First-principles data

CuAu-ordered AlGaN2 (P-4m2), (1+1) SL by PBEsol => ε(0) 9.3
beta-molybdenum digermanide by HSE06 => density of states within about 0.4 eV of the Fermi energy 0.106 states/eV per atom